DFT results

Cu4Au4Al3 (space group I4/mmm)
functional: r2SCAN meta-GGA
unscreened Drude plasma energy: 6.57 eV
smallest principal value of unscreened ħω_p: 4.43 eV
energy of the lowest plasmon mode: 12.82 eV
plasmonic FOM (−Re ε/Im ε) at 633 nm: 1.4
absorptance averaged over the solar spectrum in the opaque limit: 27 %
visible transmittance T_vis at a film thickness of 10 nm: 33 %

Y4MgAg3 (space group Pmmm)
functional: r2SCAN meta-GGA
unscreened Drude plasma energy: 3.49 eV
smallest principal value of unscreened ħω_p: 3.13 eV
energy of the lowest plasmon mode: 11.21 eV
plasmonic FOM (−Re ε/Im ε) at 633 nm: 0.30
absorptance averaged over the solar spectrum in the opaque limit: 41 %
visible transmittance T_vis at a film thickness of 10 nm: 41 %

YMg3Zn8 (space group R3m)
functional: r2SCAN meta-GGA
unscreened Drude plasma energy: 4.55 eV
smallest principal value of unscreened ħω_p: 4.27 eV
energy of the lowest plasmon mode: 12.29 eV
plasmonic FOM (−Re ε/Im ε) at 633 nm: 0.53
absorptance averaged over the solar spectrum in the opaque limit: 26 %
visible transmittance T_vis at a film thickness of 10 nm: 13 %

Hf4RhN2 (space group Cmcm)
functional: r2SCAN meta-GGA
unscreened Drude plasma energy: 3.58 eV
smallest principal value of unscreened ħω_p: 2.17 eV
energy of the lowest plasmon mode: 18.22 eV
plasmonic FOM (−Re ε/Im ε) at 633 nm: 0.16
absorptance averaged over the solar spectrum in the opaque limit: 46 %
visible transmittance T_vis at a film thickness of 10 nm: 36 %

ErCo6Ge6 (space group P6/mmm)
functional: r2SCAN meta-GGA
unscreened Drude plasma energy: 2.23 eV
energy of the lowest plasmon mode: 19.23 eV
absorptance averaged over the solar spectrum in the opaque limit: 47 %
visible transmittance T_vis at a film thickness of 10 nm: 27 %
average interband ε₂ between 800 and 2500 nm: 43

Y2Ag2Al3 (space group Cmcm)
functional: r2SCAN meta-GGA
unscreened Drude plasma energy: 3.22 eV
smallest principal value of unscreened ħω_p: 2.89 eV
energy of the lowest plasmon mode: 12.84 eV
plasmonic FOM (−Re ε/Im ε) at 633 nm: 0.05
absorptance averaged over the solar spectrum in the opaque limit: 43 %
visible transmittance T_vis at a film thickness of 10 nm: 30 %

SrRhIr (space group Imma)
functional: r2SCAN meta-GGA
unscreened Drude plasma energy: 3.98 eV
smallest principal value of unscreened ħω_p: 3.60 eV
energy of the lowest plasmon mode: 9.44 eV
plasmonic FOM (−Re ε/Im ε) at 633 nm: 0.64
absorptance averaged over the solar spectrum in the opaque limit: 32 %
visible transmittance T_vis at a film thickness of 10 nm: 21 %

NiRu2Ir6 (space group C2/m)
functional: r2SCAN meta-GGA
unscreened Drude plasma energy: 5.32 eV
smallest principal value of unscreened ħω_p: 5.01 eV
plasmonic FOM (−Re ε/Im ε) at 633 nm: 0.67
absorptance averaged over the solar spectrum in the opaque limit: 21 %
visible transmittance T_vis at a film thickness of 10 nm: 9 %
spectral extent of optical hyperbolicity: 0.00 eV